compound, space group, case, method, IP [eV]
AgGaO2, Pna21, "(100) surface, 10.9 Å film", HSE06, 6.20
PdRb2H2, I4/mmm, "(001) facet, film 6.3 angstroms in thickness", HISS, 2.25